When the 119Sn Mössbauer resonance in Sn2Ga2Y3 in Immm, #71 is calculated with r2SCAN, the isomer shift against CaSnO3 or SnO2 (Sn) is 1.79 mm/s, the quadrupole splitting (Sn) is 0.84 mm/s, the field gradient Vzz (Sn) is -9.97 ×10²¹ V/m² and the field gradient's asymmetry (Sn) is 0.29.

We ran r2SCAN on Hf3N in P6_322, #182 and found that its states at Fermi level with spin-orbit coupling is 0.25 per eV per atom and its cohesive energy with spin-orbit coupling is 6.77 eV/atom.

When the 121Sb Mössbauer resonance in KSb5S8 in Pc, #7 is calculated with r²SCAN+rVV10, the mean isomer shift against InSb is -5.13 mm/s.

We ran r²SCAN+rVV10 on GeN4H10F6 in P21/c and found that its elastic constant (C11) is 54.8 GPa, its elastic constant (C12) is 19.9 GPa, its elastic constant (C13) is 27.2 GPa, its elastic constant (C22) is 38.3 GPa, its elastic constant (C23) is 17.8 GPa and its elastic constant (C33) is 51.5 GPa.

We ran r2SCAN on Zn3AgBa2Ge4 in P-4m2, #115 (remark: metallic, and in good metals electrons carry most of the heat) and found that its bulk over shear modulus is 1.68, its longitudinal sound speed is 4.08 km/s, its transverse sound speed is 2.35 km/s, its mean sound speed is 2.61 km/s, its Debye temperature is 277 K and its minimum lattice thermal conductivity is 0.62 W/(m K).

When MgCoTeO6 in P312 is calculated with r²SCAN+U, the net magnetic moment is 0.0 μB per atom.

We ran r2SCAN on Sr2Pd3Sn4Bi in P-4m2 and found that its field gradient Vzz (Sr) is 3.26 ×10²¹ V/m², its field gradient's asymmetry (Sr) is 0.62, its quadrupole coupling size (Sr) is 24.1 MHz, its highest NQR line (Sr) is 3.88 MHz, its field gradient Vzz (Bi) is -33.1 ×10²¹ V/m² and its field gradient's asymmetry (Bi) is 0.00.

When AlNi2Sr in P6_3/mmc, #194 is calculated with r2SCAN, the width of hyperbolic range is 0.28 eV and the mean interband ε2 from 800 to 2500 nm is 13.

When ZnCuGe2O6 in C2/c, #15 is calculated with r²SCAN+U, the Curie Weiss temperature is -3.1 K.

When C10H12O3 in P2_1, #4 is calculated with r²SCAN + spin-orbit coupling, the r2SCAN gap with the coupling is 4.12 eV.

When ZrNi4Ga in F-43m is calculated with r2SCAN, the formation energy is -0.4 eV per atom.

We ran r2SCAN on Zn2Ni4Y3 in Amm2, #38 and found that its permittivity at 633 nm (ε1) is -6.5 and its permittivity at 633 nm (ε2) is 19.

When AuMg2Sr8 in C2/m, #12 is calculated with r2SCAN, the net magnetic moment is 0.1 μB per atom.

We ran r2SCAN on RbKPt2O4 in Amm2 and found that its mean electron effective mass is 9.10 electron masses.

We ran r2SCAN on Sc4AuGa3 in Pmm2 (remark: metallic, and in good metals electrons carry most of the heat) and found that its bulk over shear modulus is 2.16, its longitudinal sound speed is 4.75 km/s, its transverse sound speed is 2.54 km/s, its mean sound speed is 2.84 km/s, its Debye temperature is 313 K and its minimum lattice thermal conductivity is 0.75 W/(m K).

When MnH6S4O16 in P2_1/c, #14 is calculated with r²SCAN+U+rVV10, the electron density of states mass is 0.35 m_e, the effective density of conduction states at 300 K is 5.1e+18 per cm³, the distance to the next conduction band of its spin is 0.52 eV, the distance to the conduction bottom of the other spin is 0.19 eV, the hole mass is 6.0 m_e and the hole density of states mass is 6.7 m_e.